Compound	System	Theory	Remark	Result
hydroxylated α-Al2O3(0001), with 15.3 bridging OH per nm²	surface O atom (bonded to H and 2 Al, and to Al of the adsorbate; donating 2 H bonds to O; 0.1 Å above the adsorbate-free surface's top heavy atom) beside the adsorbed product of the step O-AlMe2* + O3 → O-AlMe(OOOMe)* (earlier: AlMe3 monomer binds at O-H and loses Me as CH4), coverage 0.73 per nm²	r2SCAN+rVV10	the product may have lower forms	O-H bond distance 0.99 Å; min. O-Al bond distance 1.86 Å; length of the longest oxygen–aluminum bond 2.19 Å; substrate–adsorbate bond distance d(O–Al) 1.90 Å; minimum hydrogen–acceptor distance in hydrogen bonds donated to oxygen 1.96 Å
α-cristobalite SiO2(101) surface with 4.9 single silanol groups per nm²	surface O atom (bonded to H and Si, and to Al of the adsorbate; 0.1 Å below the adsorbate-free surface's top heavy atom) beside the adsorbed product of the step O-AlMe(OiPr)* + H → O-AlMe(OCMe2)* + H2 (earlier: AlMe2(OiPr) monomer binds at O-H and loses Me as CH4), coverage 0.61 per nm²	r2SCAN+rVV10	the product may have lower forms	O-H bond distance 0.97 Å; O-Si bond distance 1.69 Å; substrate–adsorbate bond distance d(O–Al) 1.97 Å